Q: What does DFT (PBEsol) give for zinc hexafluorostannate (space group Fm-3m, no. 225)?
A: The bulk modulus is 88 GPa.

Task: estimate the DFT (PBEsol) result for Ag4S2Se3Sn2Te (space group P1, no. 1).
Answer: bulk modulus 51 GPa

Task: estimate the HSE06+D3(BJ) result for Ta3Nb3S4 (tantalum niobium sulfide) (space group Amm2, no. 38) (remark: doubtful: it relaxed to a cell whose proportions differ from the given one's by over 8%).
Answer: bulk modulus 162 GPa

Task: estimate the PET-MAD-S 1.6 (machine-learned potential) result for K2ThSnS4 (space group P2/m).
Answer: bulk modulus 38 GPa

Q: What does DFT (PBEsol) give for AlN2STi4 (space group P-6m2, no. 187)?
A: The bulk modulus is 175 GPa.

Task: estimate the DFT (PBEsol) result for RhAs2 (space group P21/c).
Answer: bulk modulus 153 GPa

Q: What does DFT (PBEsol) give for CuGaHg2SSe3 (space group Cm, no. 8)?
A: The bulk modulus is 62 GPa.

Task: estimate the SevenNet-l3i5 (machine-learned potential) result for AgTl4AlSe8 (silver thallium aluminum selenide) (space group P-42m, no. 111).
Answer: bulk modulus 20 GPa

Task: estimate the PET-OMat-S (machine-learned potential) result for the Hf-Cu compound Hf3Cu (space group P4/mmm, no. 123).
Answer: bulk modulus 115 GPa

Q: What does WC give for NaRhCl6 (sodium rhodium chloride) (space group R-3, no. 148)?
A: The bulk modulus is 24 GPa.

Q: What does DFT (PBEsol) give for HfZr3C (hafnium zirconium carbide) (space group Pm-3m, no. 221)?
A: The bulk modulus is 138 GPa.

Q: What does MACE-MPA-0 (machine-learned potential) give for Zn5NiV4O16 (space group C2/m)?
A: The bulk modulus is 113 GPa.

Task: estimate the hybrid DFT (HSE06) result for In2PSb (space group C2/m, no. 12).
Answer: bulk modulus 66 GPa

Q: What does PET-OMat-S (machine-learned potential) give for Cd2Si2AsSb3 (space group C2)?
A: The bulk modulus is 45 GPa.

Task: estimate the DFT (PBEsol) result for cesium orthoarsenate (space group P6_3, no. 173).
Answer: bulk modulus 7 GPa

When CoSi2 (Fm-3m) is measured, the bulk modulus is 158 GPa (298 K, 660 Å film on Si(100), from fitted C11 and C12, Brillouin scattering).
Task: estimate the PET-OMAD-S (machine-learned potential) result for fluorite-type cobalt disilicide (space group Fm-3m, no. 225).
Answer: bulk modulus 195 GPa

Task: estimate the optB88-vdW result for As2SnTe4 (space group R-3m, no. 166).
Answer: bulk modulus 35 GPa

Task: estimate the DFT (PBEsol) result for GaO2SSb (space group P4mm, no. 99).
Answer: bulk modulus 106 GPa

Q: What does DFT (PBEsol) give for O3SbSc (space group R3m, no. 160)?
A: The bulk modulus is 87 GPa.

Task: estimate the SOGGA result for BaRuIn3 (space group Pm-3m).
Answer: bulk modulus 71 GPa

Task: estimate the HSEsol result for SrCaS4 (strontium calcium sulfide) (space group P2/c, no. 13).
Answer: bulk modulus 48 GPa

Q: What does PET-OMAD-S (machine-learned potential) give for the Y-Ag-Zn compound Y3AgZn2 (space group P-3m1, no. 164)?
A: The bulk modulus is 63 GPa.

Q: What does DFT (PBEsol) give for AcBLi2S3Se (space group Cm, no. 8)?
A: The bulk modulus is 64 GPa.

Task: estimate the PBEsol+SOC result for the Mg-Pt-Cu-In compound MgPtCuIn (space group F-43m, no. 216).
Answer: bulk modulus 124 GPa